Relaxed structures from a DFT study of an O vacancy near the interface of SiO2 on GaN(1-100)

They can include metastable forms and reference structures, such as a clean host or a free molecule. Learned potentials proposed many of the starting structures, and made any amorphous part.

A periodic cell (Ga80H4N80O69Si35), relaxed in HSE06:
268
Lattice="12.7344 0 0 0 10.3688 0 -0.7418 0.9081 25.2844" pbc="T T T"
N 10.891 4.702 0.424
Ga 10.903 2.728 0.603
N 4.572 4.835 0.642
Ga 1.39 8.047 0.605
N 1.459 10.038 0.606
Ga 1.402 2.795 0.697
N 7.71 4.608 0.705
N 1.393 4.747 0.678
Ga 10.929 7.935 0.659
Ga 7.734 8.017 0.702
N 10.848 9.889 0.657
Ga 4.591 2.878 0.812
Ga 4.547 8.054 0.808
N 4.618 10.01 0.834
Ga 7.728 2.695 0.948
N 7.694 9.986 0.911
Ga 12.517 0.238 1.503
Ga 9.335 5.362 1.549
Ga 12.48 5.425 1.476
N 12.508 2.188 1.581
Ga 2.965 5.48 1.601
N 9.339 7.311 1.63
N 12.548 7.377 1.59
Ga 9.343 0.212 1.729
Ga 2.983 0.281 1.696
N 2.979 2.231 1.691
N 9.401 2.156 1.73
Ga 6.169 5.424 1.659
N 2.915 7.422 1.675
N 6.156 7.368 1.69
Ga 6.143 0.266 1.842
N 6.11 2.204 1.839
Ga 12.508 2.823 3.42
N 2.969 4.81 3.439
N 9.346 4.774 3.421
N 12.503 4.786 3.353
Ga 12.53 8.006 3.427
N 12.525 9.971 3.379
Ga 9.369 2.821 3.525
Ga 2.965 2.853 3.509
N 6.152 4.8 3.499
Ga 2.938 8.024 3.504
Ga 6.156 7.998 3.527
Ga 9.348 7.969 3.469
N 9.349 9.928 3.529
N 2.963 9.981 3.503
Ga 6.147 2.851 3.612
N 6.146 9.947 3.614
Ga 1.35 5.428 4.342
Ga 10.943 5.418 4.348
Ga 1.35 0.248 4.374
Ga 10.961 0.221 4.384
N 1.354 2.205 4.382
N 10.959 2.179 4.413
Ga 4.545 5.441 4.404
Ga 7.767 5.42 4.394
N 1.353 7.379 4.414
N 4.537 7.386 4.426
N 7.761 7.365 4.422
N 10.955 7.368 4.389
Ga 4.537 0.246 4.461
Ga 7.768 0.226 4.456
N 4.535 2.201 4.461
N 7.773 2.186 4.45
Ga 1.361 2.834 6.22
Ga 10.94 2.828 6.238
N 1.362 4.79 6.193
N 4.558 4.794 6.241
N 7.761 4.784 6.234
N 10.935 4.784 6.2
Ga 10.953 8.006 6.234
N 1.365 9.972 6.214
N 10.949 9.961 6.225
Ga 4.551 2.84 6.276
Ga 7.766 2.829 6.273
Ga 1.368 8.016 6.25
Ga 4.544 8.016 6.267
Ga 7.756 8.008 6.259
N 4.543 9.966 6.276
N 7.758 9.96 6.278
N 2.948 2.194 7.147
Ga 2.949 5.43 7.137
Ga 12.517 5.424 7.146
N 6.161 2.194 7.164
N 9.356 2.19 7.183
N 12.518 2.19 7.156
Ga 6.164 5.425 7.151
Ga 9.356 5.419 7.154
N -0.202 7.377 7.201
N 2.95 7.383 7.2
N 6.146 7.376 7.166
N 9.363 7.371 7.156
Ga -0.209 10.602 7.158
Ga 2.945 10.607 7.163
Ga 6.149 10.605 7.162
Ga 9.362 10.602 7.159
Ga -0.224 2.833 8.981
Ga 2.959 2.833 8.969
Ga 6.166 2.838 8.991
Ga 9.344 2.831 9.022
N -0.22 4.79 8.987
N 2.954 4.792 8.969
N 6.172 4.791 8.991
N 9.353 4.782 8.995
Ga 6.141 8.013 9.005
Ga 9.367 8.013 8.986
N -0.207 9.962 8.99
N 2.953 9.967 8.99
N 6.144 9.963 8.982
N 9.353 9.97 8.99
Ga -0.183 8.013 9.054
Ga 2.953 8.022 9.055
N 1.368 2.175 9.861
N 4.566 2.183 9.863
N 7.741 2.209 9.95
N 10.935 2.197 9.941
Ga 4.558 5.438 9.871
Ga 7.77 5.404 9.935
Ga 10.931 5.409 9.946
Ga 1.37 5.451 9.904
N 7.762 7.357 9.86
N 10.949 7.364 9.946
Ga 1.376 10.577 9.935
Ga 4.549 10.591 9.904
Ga 7.736 10.621 9.872
Ga 10.946 10.606 9.91
N 4.548 7.388 9.975
N 1.397 7.396 10.073
Ga 1.378 2.865 11.639
Ga 7.766 8.032 11.646
Ga 4.558 2.843 11.662
N 1.363 4.827 11.711
N 4.565 4.8 11.672
N 4.532 9.956 11.722
N 7.718 9.977 11.669
N 10.948 9.952 11.726
Ga 7.717 2.832 11.811
Ga 10.945 2.844 11.779
N 7.792 4.776 11.797
N 10.911 4.791 11.796
Ga 4.57 8.021 11.841
Ga 10.951 8.004 11.766
N 1.383 9.929 11.756
Ga 1.406 8.008 12.007
N 2.955 2.223 12.512
N -0.163 2.139 12.621
N 9.34 2.143 12.638
Ga 2.985 5.407 12.645
Ga 6.147 5.375 12.647
N 6.242 7.33 12.609
N 9.316 7.424 12.645
Ga 9.321 10.578 12.588
N 6.096 2.139 12.719
Ga -0.212 5.368 12.74
Ga -0.201 10.535 12.698
Ga 6.132 10.542 12.663
Ga 2.961 10.611 12.711
Ga 9.352 5.445 12.803
N -0.254 7.32 12.886
N 3.093 7.366 13.088
H 9.366 2.412 13.622
O 2.911 4.44 14.143
Si 0.061 2.765 14.243
Si 2.912 2.857 14.154
O -0.155 4.343 14.241
O 5.997 4.406 14.175
O 6.082 9.532 14.183
O 9.143 9.774 14.182
H 2.889 10.279 14.193
Si 5.766 2.837 14.325
Si 6.357 7.963 14.255
Si 9.207 8.182 14.251
O -0.215 9.595 14.269
Si 12.144 8.059 14.5
O 9.546 5.069 14.579
O 1.528 2.3 14.778
O 4.287 2.344 14.811
O 5.185 7.084 14.942
Si 3.605 7.475 14.877
O 7.817 7.598 14.881
O 10.598 7.772 14.936
O 11.697 1.955 15.101
O 6.681 2.167 15.437
O 0.163 7.296 15.695
O 3.64 8.907 15.681
O 2.788 6.447 15.805
Si 9.432 4.76 16.151
O 7.974 4.155 16.449
Si 11.447 2.366 16.637
O 10.481 3.626 16.629
Si 7.354 2.726 16.785
O 8.367 1.519 17.047
O 9.638 5.933 17.243
O 0.114 2.772 17.327
Si 0.285 7.432 17.325
Si 3.818 9.143 17.29
Si 2.478 6.511 17.421
O 10.86 1.112 17.464
O 0.401 9.043 17.553
O 2.734 10.29 17.675
O 3.467 7.699 17.955
O 5.227 9.566 17.988
O 6.457 2.969 18.082
Si 9.409 1.127 18.176
O 2.933 5.153 18.176
O 11.744 6.979 18.216
Si 1.376 9.916 18.482
Si 10.239 6.513 18.623
O 9.055 10.076 18.767
Si 0.408 2.42 18.878
O 0.645 0.842 19.053
O 9.14 7.594 19.112
O 4.239 3.023 19.223
O 9.389 2.263 19.328
O 1.688 3.196 19.361
Si 3.016 4.047 19.358
Si 5.767 2.61 19.481
Si 5.614 9.844 19.563
O 1.809 8.957 19.687
O 5.943 1.04 19.779
O 11.918 2.934 19.775
Si 8.602 8.941 19.799
O 10.43 5.574 19.949
O 6.973 9.012 19.956
Si 10.559 2.409 20.442
O 4.315 9.535 20.506
O 6.397 3.408 20.751
O 3.105 4.688 20.825
Si 2.909 8.773 20.839
O 10.861 0.935 20.982
O 3.3 7.234 20.954
O 8.148 5.351 21.156
O 5.465 5.808 21.23
O 9.403 9.143 21.207
Si 9.744 5.084 21.336
O 10.049 3.501 21.505
Si 6.685 4.785 21.547
Si 3.871 5.882 21.548
O 12.049 9.011 21.777
Si 10.699 9.929 21.804
O 2.057 9.188 22.137
O 10.333 5.766 22.716
Si 0.577 9.313 22.787
O 3.485 5.779 23.127
O 0.308 10.895 23.12
O 6.706 4.68 23.17
O 10.52 10.419 23.326
O 8.208 11.045 23.839
O 2.625 0.898 23.858
O 5.424 11.074 23.899
O 8.267 6.608 23.963
Si 9.871 6.464 24.114
O 5.627 6.814 24.14
O 0.552 8.45 24.148
Si 9.74 1.034 24.3
Si 1.093 1.298 24.27
Si 6.898 5.852 24.259
O 10.088 2.595 24.378
O 0.787 2.859 24.378
Si 4.038 6.615 24.381
O 10.439 7.918 24.382
Si 4.027 1.303 24.512
O 3.475 8.092 24.529
H 7.033 8.733 24.472
Si 6.856 1.17 24.555
O 4.074 2.895 24.557
O 6.946 2.741 24.67
H 0.684 5.988 24.997

A periodic cell (Ga160H8N160O139Si70, charge +2), relaxed in HSE06:
537
Lattice="12.7344 10.3688 0 -12.7344 10.3688 0 -0.7418 0.9081 25.2844" pbc="T T T"
N -1.856 4.697 0.42
N -1.853 15.072 0.42
Ga -1.841 2.721 0.594
N 4.558 4.842 0.623
Ga 1.384 8.041 0.586
N 10.84 9.887 0.641
N -11.281 10.028 0.604
N 1.446 10.029 0.592
Ga -1.839 13.1 0.604
N 4.563 15.196 0.628
Ga 1.38 18.407 0.607
Ga 1.394 2.785 0.688
N -5.036 4.612 0.697
N 1.384 4.74 0.671
Ga -1.815 7.933 0.653
Ga -5.011 8.019 0.7
Ga 7.73 8.015 0.7
N -1.9 9.89 0.663
Ga 1.396 13.159 0.685
N -5.038 14.976 0.697
N 1.387 15.112 0.675
Ga -1.815 18.301 0.659
Ga -8.196 8.047 0.798
Ga 4.54 8.062 0.815
N -8.126 10.005 0.823
N 4.606 10.012 0.832
Ga -8.154 13.247 0.801
Ga 4.581 13.238 0.801
N -5.051 9.991 0.904
N 7.683 9.983 0.908
Ga -5.014 13.063 0.944
Ga 7.719 13.066 0.944
Ga -0.224 0.232 1.496
Ga -3.411 5.362 1.547
Ga -0.263 5.419 1.469
Ga -0.225 10.606 1.498
Ga -3.408 15.73 1.545
Ga -0.259 15.791 1.475
N -0.234 2.183 1.573
Ga 2.954 5.476 1.595
N -3.404 7.311 1.627
N -0.192 7.373 1.577
N -0.231 12.556 1.576
Ga 2.96 15.843 1.598
N -3.402 17.677 1.632
N -0.196 17.742 1.592
Ga -6.579 5.422 1.653
Ga 6.158 5.424 1.652
N -6.588 7.366 1.689
N 2.904 7.418 1.667
N 6.149 7.367 1.686
Ga -9.757 10.644 1.693
Ga -3.404 10.581 1.732
Ga 2.97 10.649 1.689
Ga 9.335 10.577 1.72
N -3.342 12.525 1.728
N 9.392 12.523 1.723
N -9.761 12.597 1.685
N 2.97 12.598 1.688
N 2.91 17.785 1.675
Ga -6.603 10.632 1.836
Ga 6.135 10.637 1.837
N -6.635 12.572 1.831
N 6.101 12.574 1.835
N -0.235 4.783 3.349
Ga -0.228 2.818 3.413
N -3.392 4.773 3.42
N 2.968 4.806 3.434
Ga -0.207 8.004 3.416
N -0.211 9.969 3.376
Ga -0.226 13.191 3.416
N -3.388 15.141 3.418
N -0.229 15.154 3.354
N 2.973 15.178 3.441
Ga -0.203 18.372 3.427
N -0.208 20.338 3.377
Ga -3.367 2.819 3.518
Ga 2.965 2.848 3.503
Ga -9.792 8.021 3.506
Ga -6.58 7.996 3.527
Ga -3.39 7.968 3.467
Ga 2.934 8.022 3.496
Ga 6.157 7.998 3.521
Ga 9.349 7.969 3.467
N -3.389 9.926 3.531
N 9.35 9.928 3.524
N -9.767 9.978 3.504
N 2.961 9.98 3.497
Ga -3.367 13.189 3.522
Ga 2.964 13.222 3.504
N -6.584 15.167 3.491
N 6.15 15.171 3.497
N -6.588 9.946 3.612
N 6.146 9.948 3.609
Ga -6.589 13.216 3.605
Ga 6.145 13.221 3.607
Ga -1.794 5.416 4.343
Ga 1.348 5.424 4.334
Ga -1.789 15.787 4.345
Ga 1.353 15.797 4.343
N -1.777 2.179 4.41
N 1.353 2.202 4.378
Ga -4.969 5.42 4.394
Ga 4.546 5.439 4.394
N -8.193 7.387 4.44
N -4.974 7.365 4.431
N -1.781 7.367 4.388
N 1.35 7.376 4.409
N 4.535 7.385 4.417
N 7.761 7.364 4.42
Ga -11.381 10.613 4.372
Ga -1.775 10.59 4.379
Ga 1.349 10.618 4.366
Ga 7.769 10.596 4.449
Ga 10.962 10.589 4.378
N -1.775 12.547 4.411
N -4.963 12.553 4.449
N 1.354 12.574 4.382
N 7.771 12.556 4.449
Ga -4.966 15.788 4.386
Ga 4.549 15.811 4.408
N -1.778 17.737 4.391
N 1.357 17.748 4.42
Ga -8.194 10.61 4.464
Ga -4.969 10.593 4.457
Ga 4.538 10.616 4.451
N -8.199 12.566 4.459
N 4.535 12.571 4.461
Ga -1.791 2.827 6.232
Ga 1.367 2.83 6.213
N -4.967 4.787 6.241
N -1.798 4.785 6.201
N 1.366 4.788 6.189
N 4.566 4.791 6.234
Ga -1.779 8.007 6.23
Ga 1.371 8.017 6.239
N -11.356 9.972 6.219
N -1.781 9.961 6.225
N 1.371 9.973 6.211
N 10.957 9.963 6.224
Ga -1.79 13.199 6.233
Ga 1.368 13.207 6.215
N -4.964 15.151 6.229
N -1.79 15.155 6.201
N 1.374 15.163 6.201
Ga -1.772 18.377 6.232
Ga -8.174 8.015 6.283
Ga -4.97 8.008 6.266
Ga 4.552 8.018 6.252
Ga 7.765 8.01 6.251
N -8.174 9.965 6.287
N -4.968 9.959 6.285
N 4.553 9.968 6.269
N 7.766 9.962 6.274
Ga -8.175 13.204 6.271
Ga -4.963 13.197 6.268
Ga 4.559 13.214 6.273
Ga 7.771 13.201 6.269
N 4.571 15.168 6.253
Ga 1.382 18.385 6.255
Ga -0.215 5.423 7.136
Ga 2.957 5.427 7.12
Ga -0.203 10.608 7.146
Ga 2.956 10.614 7.144
N -9.779 12.559 7.145
N 2.956 12.569 7.147
Ga -6.561 15.793 7.138
Ga -3.37 15.79 7.147
Ga -0.209 15.798 7.145
Ga 2.961 15.805 7.145
N -0.212 2.19 7.154
Ga -6.558 5.429 7.166
Ga -3.373 5.419 7.158
N -6.568 7.38 7.203
N -3.362 7.373 7.175
N -0.198 7.376 7.202
N 2.956 7.381 7.187
N 6.153 7.376 7.158
Ga -9.775 10.604 7.166
Ga -6.57 10.601 7.176
Ga -3.365 10.604 7.16
Ga 6.158 10.611 7.152
Ga 9.369 10.605 7.153
N -6.564 12.559 7.168
N -3.372 12.56 7.185
N -0.21 12.562 7.155
N 6.168 12.569 7.171
N 9.361 12.563 7.187
N -3.364 17.742 7.157
N -0.192 17.749 7.207
N 2.965 17.756 7.219
Ga -0.199 20.971 7.153
Ga -0.215 2.83 8.973
N -3.371 4.788 9.012
N -0.217 4.792 8.987
N 2.968 4.788 8.958
Ga -6.555 8.014 9.044
Ga -3.349 8.018 8.999
Ga -0.174 8.02 9.04
Ga 2.975 8.028 9.024
Ga 6.16 8.02 8.986
N -9.755 9.969 9.004
N -6.557 9.963 9.012
N -3.362 9.972 9.003
N -0.194 9.967 8.986
N 2.973 9.972 8.974
N 6.158 9.97 8.979
N 9.362 9.976 8.991
Ga -9.761 13.196 8.96
Ga -6.552 13.202 8.989
Ga -3.38 13.205 9.016
Ga -0.214 13.215 8.972
Ga 2.974 13.217 8.962
Ga 6.18 13.216 8.996
Ga 9.351 13.204 9.021
N -6.548 15.157 8.982
N -3.368 15.155 8.996
N -0.208 15.17 8.996
N 2.974 15.174 8.987
N 6.195 15.172 9.018
Ga -3.353 18.388 8.982
N -0.192 20.335 8.992
Ga -0.168 18.387 9.054
Ga 2.982 18.393 9.073
Ga 4.574 5.433 9.846
N -1.79 2.203 9.943
N 1.379 2.172 9.854
Ga 1.383 5.441 9.874
N -4.923 7.368 9.942
N 7.772 7.361 9.857
Ga -11.34 10.575 9.932
Ga -8.159 10.586 9.919
Ga -4.967 10.618 9.902
Ga -1.771 10.621 9.901
Ga 1.4 10.598 9.897
Ga 4.565 10.605 9.886
Ga 7.748 10.629 9.87
Ga 10.958 10.608 9.903
N -8.154 12.547 9.864
N -1.787 12.577 9.942
N 1.38 12.559 9.856
N 4.575 12.565 9.869
Ga -4.954 15.777 9.921
Ga -1.794 15.79 9.948
Ga 1.383 15.835 9.91
Ga 4.579 15.815 9.893
Ga -4.943 5.41 9.967
Ga -1.793 5.41 9.951
N -8.152 7.396 10.015
N -1.764 7.369 9.976
N 1.417 7.391 10.05
N 4.561 7.386 9.959
N -4.977 12.575 9.96
N 7.752 12.589 9.966
N -1.771 17.743 9.954
N 1.417 17.777 10.088
Ga 1.389 2.849 11.626
Ga 7.786 8.037 11.635
Ga 1.391 13.268 11.624
N 1.376 4.82 11.687
N 4.584 4.795 11.652
Ga -4.886 8.041 11.734
N 1.419 9.937 11.719
N -4.952 9.983 11.726
N -1.749 9.971 11.734
N 4.546 9.961 11.708
N 7.728 9.98 11.671
N 10.962 9.958 11.722
Ga -8.16 13.204 11.653
Ga 4.564 13.229 11.664
N 1.377 15.225 11.728
N 4.593 15.186 11.704
Ga -1.785 2.841 11.773
N -4.907 4.792 11.848
N -1.814 4.799 11.817
Ga -1.752 8.035 11.77
Ga 4.612 8.033 11.796
N -11.33 9.938 11.766
N -8.157 9.959 11.752
Ga -4.998 13.21 11.808
Ga -1.78 13.24 11.769
Ga 7.728 13.208 11.826
N -4.936 15.15 11.787
N -1.818 15.183 11.81
Ga -1.764 18.378 11.773
Ga -8.102 8.023 11.877
Ga 1.457 8.024 11.921
Ga 1.429 18.387 12.014
N -9.766 12.589 12.511
N 2.953 12.613 12.512
N -0.153 2.157 12.622
Ga 3.002 5.368 12.596
N 6.253 7.334 12.608
Ga -3.358 10.61 12.627
Ga -0.149 10.593 12.63
Ga 9.337 10.579 12.582
N -0.145 12.54 12.604
N 9.351 12.514 12.646
Ga -6.572 15.743 12.628
N -3.409 17.799 12.647
Ga -0.182 5.331 12.717
N -6.405 7.338 12.69
Ga -9.75 10.606 12.719
Ga -6.565 10.557 12.687
Ga 2.985 10.637 12.685
Ga 6.144 10.551 12.652
N -6.621 12.522 12.727
N -3.373 12.536 12.652
N 6.094 12.509 12.722
Ga 6.174 15.743 12.698
Ga 3.006 15.798 12.665
Ga -0.19 20.919 12.689
N -3.277 7.453 12.83
Ga -3.39 15.82 12.807
Ga -0.201 15.751 12.759
Ga -3.348 5.444 12.861
N -0.195 7.305 12.883
N -0.226 17.707 12.919
N 3.105 7.34 13.059
N 3.158 17.751 13.12
H -3.346 12.833 13.627
H 9.389 12.759 13.635
O 2.886 4.437 14.119
Si -9.828 13.218 14.146
Si 0.053 2.777 14.247
Si 6.381 7.981 14.24
O 6.05 9.537 14.177
O -6.542 9.57 14.227
O -0.062 9.636 14.213
O 9.155 9.782 14.182
H -9.832 10.299 14.208
H 2.892 10.297 14.163
Si 0.035 13.137 14.245
Si 2.88 13.246 14.155
O 5.999 14.744 14.211
O -6.777 14.805 14.174
O 2.872 14.828 14.159
Si -3.515 18.559 14.248
O -0.143 4.365 14.254
Si -6.291 7.998 14.326
O -3.372 9.825 14.263
Si -6.967 13.228 14.318
Si 5.736 13.176 14.332
O -0.219 14.71 14.257
O -0.244 20.009 14.271
Si -0.354 8.102 14.401
Si -3.41 8.249 14.41
Si -0.587 18.469 14.518
O -3.389 15.42 14.591
O -3.177 5.187 14.672
O 1.52 2.306 14.784
Si 3.636 7.458 14.759
O -8.447 12.737 14.82
O 1.502 12.683 14.789
O 4.243 12.718 14.813
O 7.824 7.624 14.89
Si 3.679 17.875 14.897
O -2.132 18.128 14.93
O -7.467 7.119 15.004
O 5.208 7.106 14.961
O -4.815 7.699 15.012
O -1.064 12.263 15.041
O -1.094 1.993 15.069
O -1.908 8.008 15.322
O 6.578 12.41 15.445
O -6.037 12.585 15.437
O 3.53 8.836 15.616
O -9.013 8.944 15.686
O 2.94 6.321 15.78
O 0.301 7.437 15.755
O 2.854 16.854 15.828
O 0.147 17.805 15.781
Si -3.412 4.691 16.182
Si -3.445 15.086 16.159
O 7.897 14.367 16.336
O -2.476 13.841 16.49
Si -1.357 2.338 16.618
Si -1.472 12.619 16.558
O -4.908 14.573 16.613
O -2.304 3.622 16.667
Si -0.798 8.001 16.84
Si 7.256 12.976 16.783
Si -5.568 13.142 16.874
O 8.27 11.781 17.066
Si 3.71 9.173 17.193
O -3.082 16.218 17.246
O 0.057 2.723 17.285
O -3.403 5.825 17.338
Si 3.3 6.256 17.302
Si -8.851 9.178 17.298
O -2.15 11.335 17.262
O -4.691 11.894 17.334
O 10.789 11.438 17.419
O -0.14 13.034 17.351
Si 0.061 18 17.398
O -0.113 9.296 17.477
O 2.451 10.116 17.499
Si 2.753 16.813 17.457
O -9.969 10.299 17.643
O 0.352 19.576 17.625
O 3.576 7.658 17.928
O 5.077 9.689 17.878
O 1.219 16.997 17.927
O -1.441 7.186 18.019
O -9.118 7.718 17.959
O -7.481 9.655 18.038
O -6.651 13.421 18.033
O 6.374 13.283 18.084
O 3.349 15.471 18.112
O 3.383 4.987 18.178
Si 9.354 11.421 18.166
Si -3.448 11.48 18.222
O -1.289 17.694 18.209
Si 1.118 9.87 18.393
Si -11.302 9.999 18.509
Si -2.641 16.917 18.627
Si -2.807 6.501 18.66
Si 0.386 2.5 18.847
O 9.016 9.995 18.755
O -3.73 10.071 18.887
Si 0.389 12.809 18.855
O 1.707 13.653 19.015
O 0.666 11.229 19.082
O -11.878 11.365 19.119
O -3.863 17.863 19.107
O 1.534 3.551 19.196
O -3.877 7.567 19.177
O 9.34 12.582 19.297
O -3.204 12.678 19.272
Si 3.06 14.421 19.314
O -8.697 13.072 19.429
O 4.212 13.317 19.42
Si 3.033 3.932 19.451
O 1.598 8.777 19.472
Si 5.49 9.841 19.488
Si 5.76 12.936 19.53
Si -7.08 12.952 19.514
Si -7.154 9.899 19.631
O -0.869 2.913 19.742
O 1.844 19.365 19.677
Si 8.472 8.894 19.784
O -6.686 11.437 19.824
O 5.897 11.358 19.8
O -2.357 5.63 19.949
Si -4.25 8.951 19.91
O 6.827 8.98 19.872
O -0.697 13.296 19.926
O -2.335 15.992 19.941
O -5.858 9.028 20.1
O 4.111 9.494 20.296
Si -2.226 2.372 20.411
Si -2.122 12.787 20.473
O -8.475 9.663 20.552
Si 2.725 8.702 20.656
O -6.457 13.873 20.691
O 2.941 15.141 20.747
O 3.17 7.174 20.8
O 6.476 13.701 20.767
O 3.162 4.648 20.856
Si -9.835 8.807 20.868
O 10.809 11.26 20.932
O -1.937 11.287 20.996
O 3.401 17.668 20.965
O -4.618 5.343 21.151
O 5.443 5.914 21.209
O 9.313 9.105 21.176
O -4.611 15.711 21.151
O 5.396 16.037 21.19
Si -3.026 5.076 21.345
O -3.386 9.106 21.278
Si -3.007 15.471 21.33
O -2.717 3.49 21.456
Si 3.849 5.93 21.528
O -2.69 13.889 21.492
Si -6.098 15.211 21.529
Si 3.815 16.241 21.521
Si 6.667 15.102 21.553
O -0.749 8.998 21.771
Si -2.089 9.921 21.836
O -0.752 19.358 21.772
Si -2.111 20.262 21.775
O 1.94 9.174 21.96
O -10.746 9.148 22.142
O -2.421 5.742 22.716
O -2.412 16.148 22.705
Si 0.529 9.313 22.755
Si 0.51 19.659 22.792
O 3.448 5.868 23.092
O -12.463 10.877 23.127
O 0.296 10.896 23.09
O -6.107 15.065 23.144
O 3.443 16.138 23.103
O 6.702 15.037 23.172
O 10.467 10.417 23.285
O -2.22 10.418 23.354
O -4.536 11.052 23.834
O 8.183 11.051 23.831
O 2.611 11.227 23.842
O -10.124 11.255 23.841
O -7.321 11.083 23.889
O 5.407 11.064 23.893
O -4.486 16.942 23.938
O -4.481 6.606 23.951
Si -2.878 6.456 24.116
O -7.131 6.796 24.104
O 5.612 6.829 24.137
O 0.571 8.457 24.114
Si -2.88 16.831 24.11
O 0.495 18.8 24.154
Si -5.851 5.851 24.253
Si -3.01 11.41 24.314
Si 9.718 11.401 24.286
Si -11.657 11.649 24.264
Si 1.083 11.652 24.255
Si -5.864 16.217 24.254
O -2.663 2.593 24.364
O 0.776 2.844 24.369
Si 4.024 6.649 24.378
O -2.301 7.91 24.374
O -2.656 12.969 24.378
O 0.788 13.215 24.368
Si 4.015 16.971 24.359
O -2.336 18.294 24.375
O -9.277 8.081 24.52
O 3.467 8.127 24.521
H -5.722 8.721 24.47
H 7.047 8.722 24.471
Si -5.89 11.548 24.548
Si -8.724 11.669 24.501
Si 4.007 11.657 24.503
O 4.038 13.249 24.543
O -8.684 13.262 24.543
Si 6.834 11.537 24.553
O -5.795 13.122 24.657
O 6.912 13.108 24.669
H 0.675 5.978 24.989
H 0.677 16.358 24.995
